DFT results

[r2SCAN+rVV10] methylated amorphous SiO2 (a model of SiOCH), with 2.8 Si-CH3 and 1.4 OH per nm², reaction O-H* + MoCl5 → O-MoCl4* + HCl, 1.45 nm² cell (remark: one patch of a glass that a learned potential made; the slab may have a lower form): partial charge of the reacting H atom at the transition state from Bader analysis = 0.52 e, partial charge of the reacting Mo atom at the transition state from Bader analysis = 2.20 e, partial charge of the reacting Cl atom at the transition state from Bader analysis = -0.49 e
[r2SCAN+rVV10] amorphous Si3N4 film surface with NH2 and NH site densities of 4.3 and 4.3 nm⁻², respectively, reaction N-H* + MoCl5 → N-MoCl4* + HCl at a full inhibitor layer of benzoic acid (bound by PhCOOH + NH2* → C7H5O2* + NH3; 4.3 per nm²), 1.16 nm² cell (remark: an unconfirmed saddle; one patch of a glass that a learned potential made; the slab has a lower form): partial charge of the reacting H atom at the transition state from Bader analysis = 0.47 e, partial charge of the reacting Mo atom at the transition state from Bader analysis = 2.10 e, partial charge of the reacting Cl atom at the transition state from Bader analysis = -0.62 e
[r2SCAN+rVV10] amine-functionalized monoclinic HfO2(001) bearing 3.8 bridging NH2 and 3.8 bridging OH groups per square nanometer, reaction NH2* + aniline → NHPh* + NH3, 1.06 nm² cell (remark: the slab has a lower form): partial charge of the reacting H atom at the transition state from Bader analysis = 0.48 e
[r2SCAN+rVV10] otherwise H-covered GaN(0001), strained by −3.0% in its plane, reaction CH3* + H* → CH4(g) (recombinative desorption) at two neighbouring top atoms (Ga-CH3 and Ga-H), H on three top atoms in four, 0.99 nm² cell: QTAIM (Bader) charge of the reacting H atom at the transition state = 0.09 e, QTAIM (Bader) charge of the reacting C atom at the transition state = -0.42 e
[r2SCAN+rVV10] otherwise H-terminated In0.25Ga0.75N(0001), reaction CH3* + H* → CH4(g) (recombinative desorption) at two neighbouring top atoms (Ga-CH3 and Ga-H), H on three top atoms in four, 1.11 nm² cell (remark: one random arrangement of the alloy): QTAIM (Bader) charge of the reacting H atom at the transition state = 0.07 e, QTAIM (Bader) charge of the reacting C atom at the transition state = -0.42 e